Calculated properties

C18H8Cl2CuI2N2O2 in P21/c by r2SCAN+rVV10 → mean Bader basin volume (N) 11.8 Å³, mean Bader basin volume (H) 6.4 Å³, mean Bader basin volume (Cu) 11.5 Å³, mean Bader basin volume (C) 9.6 Å³, mean Bader basin volume (O) 15.2 Å³, mean Bader basin volume (I) 46.6 Å³
Fe5Si in P4/mmm by DFT-r2SCAN → mean Bader basin volume (Fe) 11.4 Å³, mean Bader basin volume (Si) 12.1 Å³
GaGe4Ni2Sc4 in C2/m by DFT-r2SCAN → mean Bader basin volume (Sc) 11.4 Å³, mean Bader basin volume (Ni) 14.4 Å³, mean Bader basin volume (Ga) 22.2 Å³, mean Bader basin volume (Ge) 21.8 Å³
Ir3Zr5 in P63/mcm by DFT-r2SCAN → mean Bader basin volume (Zr) 15.0 Å³, mean Bader basin volume (Ir) 26.5 Å³
ZnMnCr4Se8 in F-43m by DFT-r2SCAN → mean Bader basin volume (Zn) 15.2 Å³, mean Bader basin volume (Mn) 15.1 Å³, mean Bader basin volume (Cr) 10.8 Å³, mean Bader basin volume (Se) 28.0 Å³
spinel C4HgN4Rb2 by r2SCAN+rVV10 → mean Bader basin volume (Rb) 28.3 Å³, mean Bader basin volume (Hg) 25.3 Å³, mean Bader basin volume (C) 14.9 Å³, mean Bader basin volume (N) 23.7 Å³
Ag2IrSc8 in C2/m by DFT-r2SCAN → mean Bader basin volume (Sc) 14.4 Å³, mean Bader basin volume (Ir) 43.9 Å³, mean Bader basin volume (Ag) 38.8 Å³
AsCaSbSrZn in Cmc21 by r2SCAN+rVV10 → mean Bader basin volume (Sr) 21.5 Å³, mean Bader basin volume (Ca) 14.3 Å³, mean Bader basin volume (Zn) 17.8 Å³, mean Bader basin volume (Sb) 43.5 Å³, mean Bader basin volume (As) 39.4 Å³
I6NaSr2Tl in R3 by r2SCAN+rVV10 → mean Bader basin volume (Na) 10.5 Å³, mean Bader basin volume (Tl) 33.6 Å³, mean Bader basin volume (Sr) 20.7 Å³, mean Bader basin volume (I) 57.4 Å³
LaO3Pt in P21/m by DFT-r2SCAN → mean Bader basin volume (La) 17.7 Å³, mean Bader basin volume (Pt) 18.5 Å³, mean Bader basin volume (O) 12.1 Å³
OPSmZn in R-3m by DFT-r2SCAN → mean Bader basin volume (Sm) 16.5 Å³, mean Bader basin volume (Zn) 13.2 Å³, mean Bader basin volume (P) 24.6 Å³, mean Bader basin volume (O) 14.6 Å³
Ce3NaRb4Se8 in R-3m by r2SCAN+rVV10 → mean Bader basin volume (Rb) 28.9 Å³, mean Bader basin volume (Na) 9.7 Å³, mean Bader basin volume (Ce) 20.4 Å³, mean Bader basin volume (Se) 40.0 Å³
Sr2CuAuAs2 in P-6m2 by DFT-r2SCAN → mean Bader basin volume (Sr) 18.9 Å³, mean Bader basin volume (Cu) 19.3 Å³, mean Bader basin volume (Au) 26.9 Å³, mean Bader basin volume (As) 29.1 Å³
CuGaRu2Sc4 in R-3m by DFT-r2SCAN → mean Bader basin volume (Sc) 10.7 Å³, mean Bader basin volume (Ru) 26.2 Å³, mean Bader basin volume (Cu) 19.1 Å³, mean Bader basin volume (Ga) 21.4 Å³
Al2Au3Ti4 in C2/m by DFT-r2SCAN → mean Bader basin volume (Ti) 12.2 Å³, mean Bader basin volume (Au) 25.9 Å³, mean Bader basin volume (Al) 11.2 Å³
Au4Mg2ScZn in R-3m by DFT-r2SCAN → mean Bader basin volume (Sc) 10.6 Å³, mean Bader basin volume (Mg) 5.7 Å³, mean Bader basin volume (Au) 26.4 Å³, mean Bader basin volume (Zn) 12.9 Å³